{"compound": "amorphous Sn58Ge28In14 oxide", "method": "r2SCAN+rVV10", "remark": "a learned potential made the glass", "harmonic phonon specific heat at 500 K [kJ/(kg K)]": 0.474, "harmonic phonon specific heat at 600 K [kJ/(kg K)]": 0.491}